DFT results

Within r2SCAN, orthorhombic YZrCo₈B₂ in Cmmm, #65 is found to have a mean Y Bader volume of 13.9 Å^3, a mean Zr Bader volume of 13.5 Å^3, a mean Co Bader volume of 12.5 Å^3 and a mean B Bader volume of 8.2 Å^3. cubic Rb₂NiBr₆ in Fm3̄m, #225 was studied in r2SCAN+U+rVV10, where its mean Rb Bader volume equals 26.3 Å^3, its mean Ni Bader volume equals 10.0 Å^3 and its mean Br Bader volume equals 33.1 Å^3.